Relaxed structures from a DFT study of a Ga vacancy near the interface of HfO2 on GaAs(110)

They can include metastable forms and reference structures, such as a clean host or a free molecule. Learned potentials proposed many of the starting structures, and made any amorphous part.

A periodic cell (As48Ga47H4Hf39O78, charge -1), relaxed in r2SCAN:
216
Lattice="11.3358 0 0 0 12.0234 0 -0.0142 0.5917 27.5038" pbc="T T T"
Ga 8.211 2.254 0.146
As 1.238 0.106 0.338
As 6.915 4.363 0.272
Ga 2.8 2.057 0.43
As 1.295 4.057 0.461
As 7.366 8.323 0.622
Ga 8.7 10.421 0.613
Ga 8.525 6.133 0.728
Ga 2.638 10.134 0.657
Ga 2.575 6.067 0.889
As 1.209 8.132 1.241
Ga 5.864 0.232 2.155
As 9.801 2.183 2.182
As 4.392 10.281 2.326
Ga 11.218 0.163 2.388
As 4.28 2.123 2.391
Ga 5.674 4.14 2.383
Ga 11.158 4.177 2.434
As 4.391 6.183 2.457
As 10.084 6.348 2.515
Ga 5.737 8.244 2.467
As 10.104 10.06 2.522
As 1.494 8.21 3.967
As 7.071 0.186 4.308
Ga 8.499 2.164 4.273
As 1.44 4.168 4.329
Ga 8.511 6.15 4.337
Ga 2.882 10.257 4.265
Ga 8.534 10.263 4.329
As 1.418 0.215 4.356
Ga 2.88 2.173 4.403
As 7.086 4.157 4.383
Ga 2.87 6.189 4.361
As 7.143 8.211 4.45
Ga 11.289 8.195 6.176
Ga 5.658 0.175 6.297
As 9.942 2.184 6.295
Ga 0.043 4.184 6.334
As 4.219 10.195 6.35
Ga 0.036 0.185 6.387
As 4.256 2.179 6.43
Ga 5.663 4.186 6.372
As 4.253 6.21 6.408
As 9.921 6.167 6.354
Ga 5.678 8.214 6.387
As 9.931 10.219 6.37
Ga 8.508 2.188 8.289
As 1.452 4.196 8.346
As 1.409 8.191 8.273
As 7.105 12.178 8.299
As 1.407 0.188 8.447
Ga 2.843 2.174 8.431
As 7.085 4.197 8.386
Ga 2.85 6.212 8.415
Ga 8.519 6.208 8.381
As 7.086 8.211 8.41
Ga 2.817 10.207 8.368
Ga 8.554 10.183 8.414
As 9.957 2.208 10.296
Ga 0.056 4.202 10.329
Ga 5.676 12.183 10.289
As 4.247 2.16 10.448
Ga 5.634 4.193 10.391
As 9.924 6.181 10.396
Ga 0.048 8.154 10.38
Ga 5.653 8.241 10.404
As 4.185 10.212 10.411
As 4.25 6.222 10.459
As 9.988 10.168 10.451
Ga 0.019 12.218 10.496
Ga 8.486 2.277 12.221
As 7.265 12.178 12.185
As 1.515 4.179 12.308
Ga 8.391 6.225 12.326
As 7.023 4.205 12.413
As 7.018 8.236 12.425
As 1.436 8.124 12.481
Ga 8.579 10.122 12.463
Ga 2.738 10.214 12.454
Ga 2.915 2.138 12.553
Ga 2.965 6.162 12.593
As 1.361 12.24 12.611
Ga 5.674 12.1 13.931
Ga 11.322 4.492 14.138
As 10.008 2.333 14.185
As 9.663 6.239 14.396
Ga 11.176 8.194 14.389
As 4.14 10.234 14.398
Ga 5.689 4.174 14.516
Ga 5.637 8.248 14.484
As 4.342 2.067 14.556
Ga 11.131 12.23 14.621
As 4.269 6.194 14.723
As 9.797 10.191 14.673
H 8.957 2.394 15.275
O 1.13 5.032 15.452
O 6.482 11.689 15.605
H 6.597 8.461 15.698
O 7.017 4.141 15.967
O 0.4 8.016 16.316
O 0.086 0.732 16.529
Hf 4.368 11.941 16.622
Hf 8.331 5.626 16.743
Hf 1.572 6.255 16.825
O 8.668 7.894 17.228
O 9.082 3.834 17.306
Hf 10.248 9.065 17.351
Hf 7.238 11.627 17.394
O 3.088 1.204 17.493
O 5.856 1.209 17.478
O 6.53 6.311 17.451
O 2.728 10.762 17.501
Hf 6.922 2.882 17.635
O 8.528 1.328 17.692
Hf 10.391 2.335 17.658
O 2.898 4.926 17.72
O 3.243 7.499 17.654
O 5.368 10.523 17.777
O 8.986 10.668 17.816
O 5.094 3.794 17.876
Hf 4.643 5.954 18.046
O 0.257 5.563 18.079
Hf 1.298 12.205 18.083
O 1.085 2.477 18.232
Hf 3.209 3.036 18.416
Hf 3.706 9.309 18.5
O 0.057 10.424 18.717
O 8.723 5.95 18.761
Hf 7.429 7.572 18.956
O 10.811 0.941 19.149
O 10.607 7.948 19.098
O 5.287 7.771 19.259
O 7.258 11.793 19.503
Hf 9.337 11.683 19.627
O 7.16 3.225 19.679
O 10.421 3.473 19.695
Hf 10.555 5.934 19.672
O 2.149 9.082 19.9
O 7.706 9.287 19.887
O 1.94 0.688 20.012
O 4.932 5.243 20.006
O 4.344 2.158 20.068
O 2.251 3.777 20.086
O 4.219 10.357 20.237
Hf 0.159 9.147 20.424
Hf 0.725 2.426 20.465
Hf 6.291 10.48 20.673
O 7.261 6.84 20.862
O 8.943 1.244 20.996
Hf 8.782 3.391 20.957
Hf 5.535 3.461 21.005
O 0.666 6.416 21.081
O 10.13 10.601 21.129
Hf 3.495 0.604 21.279
O 9.414 5.287 21.257
Hf 5.266 6.799 21.301
O 3.293 7.076 21.488
Hf 2.246 5.188 21.615
O 5.434 12.104 21.63
O 10.05 8.054 21.769
Hf 3.126 9.173 21.772
O 5.291 8.83 21.921
O 0.173 1.289 22.11
O 0.874 3.713 22.144
O 7.23 4.335 22.143
O 4.109 4.3 22.279
O 1.141 8.935 22.289
O 7.542 10.842 22.367
O 2.883 1.884 22.608
Hf 8.192 6.263 22.616
O 3.082 11.066 22.596
O 5.92 2.313 22.724
Hf 9.204 9.583 22.817
Hf 9.685 0.879 22.894
O 9.338 2.981 22.874
O 5.886 6.505 23.209
Hf 0.206 7.275 23.168
O 1.774 5.915 23.444
O 7.753 8.266 23.406
Hf 6.26 12.275 23.429
O 10.004 6.059 23.656
Hf 0.929 2.433 23.779
O 10.067 11.138 23.836
Hf 4.221 3.049 23.998
Hf 7.623 3.18 24.049
Hf 5.814 8.639 23.952
O 3.504 8.843 23.989
O 7.921 1.129 24.054
O 10.252 8.614 24.297
O 5.549 10.597 24.326
O 4.59 0.955 24.507
O 7.82 5.327 24.508
Hf 3.439 11.366 24.606
O 10.722 1.438 24.655
O 1.718 12.365 24.688
O 2.418 3.212 24.856
O 0.183 4.219 24.914
O 4.002 5.044 24.862
O 5.927 3.529 25.022
Hf 5.826 5.67 25.257
O 0.884 7.286 25.278
Hf 9.816 5.086 25.426
Hf 2.023 5.248 25.372
Hf 11.306 11.675 25.496
O 5.607 7.61 25.586
O 0.959 9.817 25.621
Hf 2.6 8.534 25.735
O 8.824 3.356 25.784
Hf 10.688 8.586 26.215
O 3.431 10.304 26.369
O 3.089 6.785 26.518
O 9.742 6.758 26.6
O 9.978 10.453 26.622
H 3.853 2.627 26.781
H 6.42 8.944 26.955
As 7.037 0.708 27.467

A periodic cell (As48Ga47H4Hf39O78, charge -1), relaxed in r2SCAN:
216
Lattice="11.3358 0 0 0 12.0234 0 -0.0142 0.5917 27.5038" pbc="T T T"
Ga 8.068 2.216 0.034
As 1.427 0.14 0.218
As 6.896 4.389 0.284
Ga 2.944 2.128 0.41
Ga 8.635 10.476 0.366
As 1.322 4.007 0.454
Ga 2.686 10.067 0.583
Ga 8.621 6.068 0.721
As 7.495 8.296 0.707
Ga 2.521 6.093 0.844
As 1.185 8.123 0.78
Ga 5.796 0.163 2.19
As 9.654 1.799 2.196
Ga 0.525 0.142 2.414
As 4.327 2.138 2.433
Ga 5.663 4.203 2.416
As 4.315 10.205 2.398
Ga 11.303 3.914 2.483
As 10.155 6.042 2.541
As 4.305 6.222 2.487
Ga 5.736 8.229 2.474
As 9.739 11.133 2.45
As 1.277 8.21 4.24
As 6.973 0.197 4.399
Ga 8.443 2.145 4.354
As 1.505 4.131 4.409
As 7.1 4.193 4.41
Ga 8.607 6.14 4.407
As 7.221 8.214 4.427
As 1.614 0.167 4.543
Ga 2.989 2.188 4.487
Ga 2.784 6.308 4.456
Ga 2.872 10.039 4.451
Ga 8.502 10.343 4.51
As 9.941 2.185 6.331
Ga 0.027 0.19 6.448
Ga 5.644 0.168 6.43
Ga 0.049 4.183 6.377
Ga 5.707 4.204 6.435
As 4.292 6.209 6.43
As 9.983 6.198 6.44
Ga 0.142 8.18 6.377
Ga 5.759 8.198 6.432
As 10 10.182 6.448
As 4.308 2.2 6.523
As 4.291 10.164 6.45
Ga 8.532 2.187 8.348
As 1.478 4.208 8.376
As 7.12 4.195 8.441
Ga 8.565 6.187 8.434
Ga 2.856 10.187 8.445
As 7.142 12.181 8.37
Ga 2.849 2.186 8.486
Ga 2.902 6.217 8.465
As 1.45 8.183 8.475
As 7.142 8.195 8.457
Ga 8.582 10.186 8.459
As 1.44 12.202 8.479
As 10 2.209 10.328
Ga 5.7 12.191 10.344
Ga 0.088 4.211 10.362
Ga 5.656 4.185 10.429
Ga 5.677 8.237 10.433
As 4.264 2.159 10.486
As 4.284 6.214 10.508
As 9.954 6.179 10.452
Ga 0.081 8.145 10.508
As 4.223 10.218 10.469
As 10.019 10.163 10.49
Ga 0.047 12.21 10.528
Ga 8.52 2.282 12.247
As 7.295 12.191 12.218
As 1.544 4.177 12.332
As 7.049 4.196 12.434
Ga 8.405 6.219 12.355
As 7.044 8.236 12.445
Ga 8.592 10.127 12.481
Ga 2.76 10.21 12.493
Ga 2.929 2.135 12.582
Ga 2.994 6.154 12.642
As 1.47 8.119 12.565
As 1.384 12.234 12.635
Ga 5.686 12.109 13.942
Ga 0.005 4.504 14.147
As 10.037 2.341 14.205
As 9.68 6.241 14.414
Ga 11.189 8.198 14.417
As 4.17 10.233 14.416
Ga 5.706 4.168 14.518
Ga 5.669 8.252 14.503
As 4.353 2.07 14.573
Ga 11.138 12.225 14.623
As 9.803 10.192 14.677
As 4.316 6.191 14.751
H 8.982 2.398 15.29
O 1.174 5.069 15.427
O 6.5 11.693 15.602
H 6.624 8.482 15.716
O 7.027 4.135 15.955
O 0.402 8.028 16.326
O 0.079 0.72 16.517
Hf 4.366 11.939 16.623
Hf 8.33 5.626 16.739
Hf 1.558 6.266 16.835
O 8.659 7.899 17.218
O 9.069 3.832 17.308
Hf 10.237 9.073 17.34
O 6.525 6.31 17.428
Hf 7.231 11.624 17.394
O 3.073 1.201 17.471
O 5.846 1.205 17.476
O 2.728 10.76 17.486
Hf 10.383 2.336 17.644
Hf 6.917 2.878 17.617
O 3.227 7.5 17.634
O 8.519 1.326 17.681
O 2.88 4.931 17.719
O 5.083 3.793 17.845
O 5.368 10.522 17.774
O 8.981 10.672 17.815
O 0.217 5.545 18.044
Hf 4.632 5.955 18.011
Hf 1.29 12.195 18.065
O 1.072 2.477 18.205
Hf 3.199 3.032 18.389
Hf 3.7 9.305 18.491
O 0.063 10.423 18.687
O 8.705 5.957 18.752
Hf 7.411 7.577 18.936
O 10.801 0.941 19.134
O 10.613 7.945 19.067
O 5.271 7.769 19.232
O 7.248 11.8 19.499
Hf 9.322 11.693 19.618
O 7.149 3.232 19.653
O 10.412 3.475 19.677
Hf 10.54 5.936 19.65
O 2.147 9.077 19.874
O 7.69 9.288 19.875
O 1.926 0.684 19.987
O 4.336 2.153 20.035
O 4.921 5.242 19.976
O 2.243 3.761 20.058
O 4.207 10.364 20.224
Hf 0.712 2.419 20.444
Hf 0.157 9.15 20.39
Hf 6.278 10.482 20.662
O 7.24 6.838 20.837
Hf 8.768 3.406 20.929
O 8.925 1.26 20.971
Hf 5.519 3.465 20.966
O 0.66 6.405 21.04
O 10.124 10.596 21.098
Hf 3.482 0.6 21.247
O 9.398 5.295 21.235
Hf 5.249 6.796 21.28
O 3.278 7.068 21.46
Hf 2.241 5.176 21.572
O 5.415 12.11 21.615
O 10.024 8.037 21.713
Hf 3.117 9.167 21.766
O 5.283 8.825 21.89
O 0.149 1.284 22.085
O 0.864 3.705 22.115
O 7.204 4.35 22.111
O 4.098 4.294 22.239
O 1.129 8.918 22.244
O 7.535 10.866 22.341
O 2.871 1.894 22.566
Hf 8.171 6.28 22.592
O 3.033 11.071 22.553
O 5.915 2.323 22.702
Hf 9.185 9.568 22.774
Hf 9.65 0.899 22.868
O 9.308 2.997 22.851
Hf 0.189 7.264 23.108
O 5.852 6.507 23.198
O 1.756 5.887 23.394
O 7.716 8.275 23.358
Hf 6.241 12.276 23.413
O 9.98 6.051 23.627
Hf 0.93 2.42 23.751
O 10.03 11.15 23.797
Hf 5.754 8.644 23.947
O 7.896 1.144 24.045
Hf 4.204 3.041 23.961
Hf 7.575 3.192 23.993
O 3.519 8.863 23.965
O 10.247 8.608 24.221
O 5.545 10.605 24.31
O 4.555 0.944 24.463
O 7.792 5.328 24.481
O 10.701 1.452 24.613
Hf 3.395 11.339 24.561
O 1.72 12.446 24.647
O 2.412 3.206 24.847
O 3.99 5.042 24.782
O 0.163 4.214 24.902
O 5.903 3.528 25.012
Hf 5.798 5.679 25.219
O 0.871 7.276 25.182
Hf 2.018 5.249 25.311
O 0.962 9.889 25.31
Hf 9.795 5.077 25.383
Hf 11.304 11.661 25.38
O 5.663 7.615 25.599
O 8.777 3.354 25.77
Hf 2.516 8.526 25.774
Hf 10.736 8.577 26.156
O 3.461 10.302 26.315
O 3.079 6.724 26.449
O 9.768 6.754 26.57
O 10.005 10.482 26.592
H 4.008 2.764 26.783
H 6.666 8.86 26.95
As 6.848 0.69 27.4

A periodic cell (As48Ga47H4Hf39O78, net moment 1 μB), relaxed in r2SCAN:
216
Lattice="11.3358 0 0 0 12.0234 0 -0.0142 0.5917 27.5038" pbc="T T T"
Ga 8.212 2.252 0.116
As 1.272 0.124 0.309
As 6.907 4.358 0.27
Ga 2.828 2.079 0.431
As 1.293 4.06 0.471
Ga 8.667 10.369 0.504
As 7.361 8.282 0.621
Ga 8.539 6.102 0.726
Ga 2.644 10.137 0.663
Ga 2.53 6.088 0.906
As 1.159 8.196 1.323
Ga 5.873 0.219 2.155
As 9.798 2.167 2.183
As 4.398 10.28 2.331
Ga 0.004 0.224 2.379
As 4.291 2.119 2.401
Ga 5.663 4.144 2.374
Ga 11.183 4.152 2.45
As 4.365 6.197 2.459
As 10.075 6.314 2.529
Ga 5.732 8.242 2.469
As 10.018 10.226 2.493
As 1.482 8.223 3.991
As 7.099 0.158 4.296
Ga 8.51 2.149 4.28
As 1.449 4.167 4.345
Ga 2.904 10.243 4.283
As 1.448 0.21 4.38
Ga 2.9 2.176 4.415
As 7.07 4.135 4.378
Ga 8.515 6.11 4.356
Ga 2.868 6.195 4.381
Ga 8.527 10.183 4.409
As 7.131 8.165 4.457
Ga 11.292 8.174 6.217
Ga 5.682 0.153 6.304
As 9.94 2.182 6.301
Ga 0.05 4.175 6.349
Ga 0.035 0.186 6.396
As 4.272 2.162 6.434
Ga 5.666 4.173 6.384
As 4.254 6.197 6.417
As 9.92 6.152 6.368
Ga 5.678 8.199 6.412
As 4.232 10.185 6.361
As 9.946 10.205 6.403
Ga 8.508 2.182 8.302
As 1.419 8.179 8.285
As 7.11 12.171 8.309
Ga 2.851 2.158 8.438
As 1.46 4.182 8.351
As 7.085 4.188 8.393
Ga 2.855 6.197 8.43
Ga 8.52 6.195 8.397
As 7.09 8.199 8.422
Ga 2.821 10.199 8.377
Ga 8.549 10.174 8.441
As 1.407 12.202 8.449
As 9.96 2.201 10.299
Ga 0.061 4.192 10.336
Ga 5.674 12.176 10.298
Ga 5.632 4.184 10.399
As 9.929 6.171 10.401
Ga 0.049 8.144 10.392
Ga 5.649 8.234 10.414
As 4.184 10.206 10.416
As 4.248 2.152 10.453
As 4.251 6.214 10.468
As 9.993 10.16 10.459
Ga 0.019 12.211 10.503
Ga 8.485 2.273 12.225
As 7.267 12.174 12.184
As 1.516 4.173 12.313
Ga 8.389 6.219 12.328
As 7.023 4.199 12.414
As 7.019 8.231 12.428
As 1.438 8.119 12.483
Ga 8.577 10.117 12.469
Ga 2.736 10.209 12.461
Ga 2.912 2.133 12.559
Ga 2.963 6.156 12.601
As 1.361 12.235 12.611
Ga 5.672 12.097 13.927
Ga 11.319 4.491 14.139
As 10.006 2.333 14.185
As 9.662 6.239 14.393
Ga 11.175 8.192 14.387
As 4.141 10.231 14.399
Ga 5.687 4.172 14.517
Ga 5.637 8.245 14.487
As 4.343 2.063 14.555
Ga 11.129 12.231 14.62
As 4.271 6.192 14.724
As 9.798 10.191 14.67
H 8.954 2.394 15.273
O 1.126 5.035 15.451
O 6.48 11.688 15.6
H 6.598 8.461 15.7
O 7.014 4.144 15.964
O 0.4 8.018 16.31
O 0.088 0.739 16.524
Hf 4.369 11.946 16.618
Hf 8.329 5.629 16.738
Hf 1.574 6.258 16.82
O 8.669 7.898 17.222
O 9.079 3.837 17.303
Hf 10.248 9.068 17.342
Hf 7.237 11.63 17.387
O 3.092 1.21 17.491
O 5.86 1.214 17.472
O 6.531 6.315 17.451
O 2.728 10.769 17.494
Hf 6.924 2.886 17.633
O 3.246 7.504 17.65
O 8.536 1.329 17.697
Hf 10.394 2.342 17.65
O 2.901 4.929 17.713
O 5.37 10.529 17.78
O 8.983 10.668 17.81
O 5.099 3.799 17.881
Hf 4.643 5.958 18.043
O 0.266 5.569 18.083
Hf 1.301 12.214 18.077
O 1.089 2.485 18.227
Hf 3.212 3.042 18.412
Hf 3.704 9.316 18.492
O 0.054 10.437 18.711
O 8.726 5.957 18.756
Hf 7.434 7.579 18.948
O 10.817 0.953 19.147
O 10.613 7.956 19.091
O 5.286 7.777 19.259
O 7.261 11.801 19.497
Hf 9.341 11.696 19.609
O 7.158 3.232 19.679
O 10.423 3.483 19.69
Hf 10.556 5.942 19.666
O 2.146 9.088 19.892
O 7.702 9.29 19.892
O 1.941 0.695 20.01
O 4.916 5.248 20.012
O 4.343 2.164 20.074
O 2.253 3.783 20.084
O 4.212 10.369 20.233
Hf 0.157 9.163 20.412
Hf 0.725 2.434 20.456
Hf 6.285 10.492 20.657
Hf 8.783 3.396 20.947
O 7.26 6.84 20.853
O 8.944 1.253 20.99
Hf 5.533 3.47 21.001
O 0.664 6.416 21.088
O 10.125 10.614 21.119
Hf 3.493 0.611 21.278
O 9.413 5.292 21.252
Hf 5.265 6.817 21.286
O 3.291 7.084 21.489
Hf 2.257 5.191 21.61
O 5.433 12.113 21.626
O 10.046 8.059 21.752
Hf 3.121 9.182 21.762
O 5.288 8.843 21.916
O 0.175 1.296 22.105
O 0.878 3.72 22.143
O 7.228 4.338 22.139
O 4.105 4.295 22.29
O 1.136 8.946 22.284
O 7.537 10.849 22.362
O 2.881 1.883 22.62
Hf 8.19 6.266 22.604
O 3.089 11.072 22.599
O 5.924 2.318 22.73
Hf 9.196 9.593 22.791
Hf 9.684 0.888 22.881
O 9.336 2.988 22.872
Hf 0.205 7.269 23.137
O 5.883 6.511 23.201
O 1.779 5.92 23.442
O 7.751 8.271 23.396
Hf 6.263 12.277 23.422
O 10.002 6.066 23.648
Hf 0.933 2.442 23.767
O 10.073 11.141 23.822
Hf 5.817 8.646 23.94
Hf 4.215 3.051 24.003
Hf 7.608 3.181 24.026
O 3.503 8.852 23.976
O 7.923 1.132 24.05
O 10.24 8.617 24.277
O 5.553 10.601 24.332
O 4.594 0.959 24.513
O 7.819 5.325 24.497
O 10.727 1.441 24.65
Hf 3.453 11.366 24.604
O 1.717 12.343 24.692
O 2.414 3.214 24.866
O 0.183 4.224 24.913
O 3.992 5.061 24.878
O 5.922 3.542 25.021
Hf 5.824 5.68 25.234
O 0.871 7.287 25.266
Hf 9.809 5.082 25.408
Hf 2.013 5.255 25.368
Hf 11.301 11.678 25.471
O 5.592 7.617 25.578
Hf 2.593 8.539 25.706
O 0.946 9.807 25.651
O 8.816 3.354 25.782
Hf 10.674 8.57 26.171
O 3.417 10.293 26.375
O 3.052 6.815 26.55
O 9.743 6.743 26.599
O 9.952 10.445 26.597
H 3.879 2.663 26.783
H 6.423 8.885 26.947
As 7.03 0.709 27.469

A periodic cell (As48Ga47H4Hf39O78, net moment 1 μB), relaxed in r2SCAN:
216
Lattice="11.3358 0 0 0 12.0234 0 -0.0142 0.5917 27.5038" pbc="T T T"
Ga 8.174 2.249 0.109
As 1.192 0.12 0.336
As 6.876 4.364 0.265
Ga 2.888 2.003 0.431
As 1.312 3.875 0.411
Ga 8.497 6.128 0.598
As 7.366 8.316 0.613
Ga 8.695 10.435 0.599
Ga 2.891 10.507 0.561
Ga 2.384 5.96 0.943
As 0.6 7.65 1.387
Ga 5.88 0.221 2.208
As 9.78 2.138 2.178
As 10.164 6.151 2.347
As 4.315 2.123 2.421
Ga 11.312 3.984 2.433
Ga 5.648 4.201 2.393
Ga 5.718 8.178 2.439
As 4.36 10.226 2.422
Ga 11.239 0.137 2.45
As 4.267 6.199 2.466
As 10.082 10.058 2.516
Ga 8.507 2.196 4.29
As 7.175 4.263 4.332
As 1.409 8.194 4.284
As 1.431 0.219 4.4
As 7.091 0.206 4.354
Ga 2.911 2.168 4.436
As 1.481 4.166 4.377
Ga 8.617 6.309 4.411
As 7.137 8.264 4.431
Ga 2.807 10.201 4.391
Ga 8.569 10.294 4.37
Ga 2.854 6.245 4.476
Ga 5.684 0.19 6.35
As 9.939 2.199 6.315
Ga 0.029 0.195 6.426
As 4.315 2.214 6.435
Ga 0.047 4.185 6.361
Ga 5.746 4.226 6.378
As 9.989 6.216 6.419
Ga 0.06 8.236 6.363
Ga 5.702 8.219 6.425
As 4.259 10.214 6.389
As 9.947 10.217 6.424
As 4.301 6.205 6.457
Ga 8.527 2.198 8.328
As 7.126 12.197 8.34
Ga 2.875 2.2 8.436
As 1.473 4.212 8.357
As 7.114 4.205 8.414
Ga 8.531 6.216 8.41
As 1.456 8.207 8.416
As 7.112 8.226 8.435
Ga 2.852 10.226 8.414
As 1.437 0.207 8.456
Ga 2.883 6.22 8.465
Ga 8.57 10.205 8.451
As 9.986 2.218 10.315
Ga 0.076 4.216 10.343
Ga 5.691 12.204 10.322
Ga 5.647 4.2 10.411
As 9.945 6.194 10.416
Ga 5.666 8.252 10.425
As 4.213 10.232 10.446
As 4.258 2.174 10.462
As 4.273 6.228 10.501
Ga 0.072 8.164 10.465
As 10.012 10.181 10.476
Ga 0.044 12.228 10.511
Ga 8.508 2.288 12.236
As 7.285 12.195 12.202
As 1.529 4.188 12.319
Ga 8.402 6.23 12.334
As 7.042 4.208 12.42
As 7.037 8.245 12.436
As 1.458 8.13 12.536
Ga 8.589 10.136 12.474
Ga 2.752 10.222 12.476
Ga 2.92 2.147 12.563
Ga 2.98 6.164 12.631
As 1.377 12.245 12.622
Ga 5.68 12.113 13.931
Ga -0.006 4.503 14.141
As 10.025 2.342 14.198
As 9.671 6.246 14.401
Ga 11.182 8.202 14.403
As 4.159 10.239 14.407
Ga 5.697 4.174 14.511
Ga 5.66 8.257 14.495
As 4.345 2.075 14.56
Ga 11.136 12.233 14.617
As 4.301 6.197 14.747
As 9.802 10.199 14.678
H 8.972 2.396 15.287
O 1.152 5.053 15.439
O 6.488 11.704 15.602
H 6.613 8.482 15.712
O 7.016 4.14 15.962
O 0.399 8.024 16.323
O 0.079 0.734 16.525
Hf 4.364 11.953 16.614
Hf 8.325 5.625 16.731
Hf 1.558 6.264 16.828
O 8.659 7.901 17.217
O 9.068 3.835 17.308
Hf 10.236 9.072 17.335
O 6.523 6.313 17.441
Hf 7.228 11.629 17.39
O 3.08 1.21 17.485
O 5.848 1.213 17.48
O 2.718 10.77 17.485
Hf 10.383 2.34 17.644
Hf 6.915 2.884 17.628
O 3.233 7.505 17.64
O 8.525 1.328 17.699
O 2.883 4.932 17.724
O 5.363 10.528 17.775
O 8.971 10.668 17.814
O 5.087 3.8 17.87
Hf 4.63 5.957 18.022
O 0.235 5.55 18.063
Hf 1.292 12.212 18.071
O 1.078 2.483 18.223
Hf 3.202 3.041 18.404
Hf 3.695 9.317 18.475
O 8.711 5.958 18.749
O 0.041 10.437 18.706
Hf 7.422 7.576 18.933
O 10.807 0.951 19.145
O 10.608 7.949 19.076
O 5.273 7.769 19.25
O 7.252 11.8 19.503
Hf 9.333 11.693 19.607
O 7.144 3.229 19.674
O 10.409 3.474 19.684
Hf 10.541 5.936 19.655
O 2.134 9.084 19.875
O 7.687 9.284 19.885
O 1.929 0.687 20.006
O 4.894 5.24 20.008
O 4.335 2.158 20.067
O 2.246 3.766 20.081
O 4.204 10.355 20.22
Hf 0.711 2.426 20.447
Hf 0.142 9.158 20.398
Hf 6.275 10.485 20.65
O 7.243 6.836 20.842
Hf 8.769 3.386 20.939
O 8.93 1.248 20.991
Hf 5.518 3.47 20.996
O 0.655 6.404 21.067
O 10.112 10.607 21.115
O 9.392 5.282 21.235
Hf 3.48 0.617 21.268
Hf 5.25 6.816 21.268
O 3.276 7.081 21.482
Hf 2.247 5.185 21.594
O 5.414 12.099 21.625
O 10.028 8.048 21.726
Hf 3.103 9.175 21.738
O 5.267 8.839 21.918
O 0.157 1.294 22.101
O 0.856 3.72 22.127
O 7.207 4.326 22.127
O 4.091 4.283 22.295
O 1.123 8.934 22.263
O 7.516 10.829 22.364
O 2.853 1.882 22.611
Hf 8.17 6.254 22.587
O 3.061 11.068 22.572
O 5.907 2.304 22.727
Hf 9.19 9.573 22.785
Hf 9.67 0.885 22.88
O 9.315 2.986 22.875
Hf 0.186 7.258 23.117
O 5.862 6.505 23.19
O 1.77 5.902 23.422
O 7.74 8.255 23.399
Hf 6.248 12.256 23.417
O 9.98 6.051 23.617
Hf 0.911 2.453 23.753
O 10.059 11.136 23.813
Hf 5.809 8.635 23.931
O 7.903 1.119 24.047
Hf 4.189 3.033 23.996
Hf 7.573 3.163 24.011
O 3.47 8.885 23.983
O 10.253 8.61 24.244
O 5.54 10.585 24.343
O 4.558 0.927 24.482
O 7.794 5.307 24.476
O 10.72 1.435 24.647
Hf 3.427 11.323 24.564
O 1.709 12.304 24.7
O 2.395 3.204 24.865
O 0.163 4.219 24.882
O 3.963 5.064 24.891
O 5.891 3.534 25.016
Hf 5.802 5.672 25.216
O 0.859 7.272 25.219
Hf 9.776 5.057 25.365
Hf 1.989 5.258 25.357
Hf 11.275 11.659 25.456
O 5.542 7.606 25.567
Hf 2.545 8.515 25.693
O 0.927 9.795 25.663
O 8.781 3.338 25.774
Hf 10.649 8.58 26.185
O 3.387 10.274 26.412
O 9.682 6.733 26.517
O 2.966 6.82 26.597
O 9.935 10.453 26.599
H 3.902 2.476 26.759
H 6.452 8.876 26.918
As 6.993 0.695 27.488
